low-density a-InGaZnO$_4$ model with ρ = 5.24 g·cm⁻³, Ga atom (bonded to 4 O; 3.58 Å from the defect) at an O vacancy holding two H (charge +2; as one H on metal and a hydroxyl; the missing O was bonded to 2 Ga and 1 Zn; nearest metals Ga at 1.9 Å, Ga at 1.9 Å, Zn at 2.6 Å, In at 3.6 Å and Ga at 3.8 Å) by r2SCAN meta-GGA (remark: such values missed their lab check; a learned potential made the glass) -> ⁷¹Ga quadrupolar coupling constant C_Q -20.3 MHz, electric-field-gradient (EFG) asymmetry η 0.29